DFT results

[GGA-PBEsol] Cs4OBr2 (I4/mmm, No. 139): electron effective mass = 0.39 electron masses
[DD-r2SCANH] CuCdAlS3 (Cm), neutral S vacancy (next to 1 Al, 2 Cd and 1 Cu), 36-atom cell: calculated widest gap near the Fermi level = 2.087 eV, calculated gap between filled and empty levels = 2.087 eV